Compound, Space group, System, Method, Surface energy [J/m²]
(10-10)-oriented ordered HfAs0.5P0.5 surface, No. 166, 5.3 Å thick film, MACE-MPA-0 (machine-learned potential), 1.69
(010)-oriented Sr2AgGe2 surface, No. 12, 9.3 Å thick film, DFT-PBEsol, 0.92